orthorhombic Ag<sub>2</sub>O<sub>3</sub> (silver(III) oxide) (Fdd2); hybrid DFT (HSE06); lowest optical phonon at the zone centre (negative if imaginary): 116.1 cm⁻¹
cubic Cd<sub>4</sub>LaY (F-43m); hybrid DFT (HSE06); lowest optical phonon at the zone centre (negative if imaginary): 60.83 cm⁻¹
orthorhombic Y<sub>2</sub>HfTi<sub>3</sub>Ir<sub>4</sub> (C222); DFT (PBEsol); lowest optical phonon at the zone centre (negative if imaginary): 67.21 cm⁻¹
PdSb2 (Pnnm), -1.2% uniaxial strain along [010]; hybrid DFT (HSE06); lowest optical phonon at the zone centre (negative if imaginary): 71.35 cm⁻¹
trigonal SrHfNb<sub>2</sub>O<sub>8</sub> (P-3m1), using the SrHfV<sub>2</sub>O<sub>8</sub> cell parameters; r2SCAN+D3(BJ); lowest optical phonon at the zone centre (negative if imaginary): -101.1 cm⁻¹; mean electronic relative permittivity: 3.622; long-wavelength refractive index (mean over directions): 1.903; birefringence (extraordinary less ordinary index): 0.002
Si3Se4 (Pbam), +1.6% uniaxial strain along [010]; DFT (LDA) (remark: doubtful: it relaxed to a cell whose proportions differ from the given one's by over 8%); lowest optical phonon at the zone centre (negative if imaginary): 44.74 cm⁻¹
tetragonal Zr<sub>5</sub>Ru<sub>3</sub> (P4/mmm); MACE-MPA-0 (machine-learned potential); lowest optical phonon at the zone centre (negative if imaginary): 51.52 cm⁻¹
orthorhombic BiTaO<sub>4</sub> (bismuth tantalate) (Cmc2<sub>1</sub>); DFT (PBEsol); lowest optical phonon at the zone centre (negative if imaginary): 24.62 cm⁻¹; mean electronic relative permittivity: 6.109; long-wavelength refractive index (mean over directions): 2.472
monoclinic SrPbLaTaO<sub>6</sub> (Cm), using the BaSrLaTaO<sub>6</sub> cell parameters; DFT (r2SCAN); lowest optical phonon at the zone centre (negative if imaginary): -30.66 cm⁻¹
tetragonal ordered Si<sub>0.5</sub>Ge<sub>0.1</sub>Sn<sub>0.4</sub> (I-4m2), 2 GPa; DFT (r2SCAN); lowest optical phonon at the zone centre (negative if imaginary): 58.68 cm⁻¹
cubic Laves phase YbCo<sub>2</sub>, biaxially strained by +2% in the (001) plane; SevenNet-0 (machine-learned potential); lowest optical phonon at the zone centre (negative if imaginary): -54.16 cm⁻¹
SrZnO2 (R-3m); vdW-DF; lowest optical phonon at the zone centre (negative if imaginary): 108.5 cm⁻¹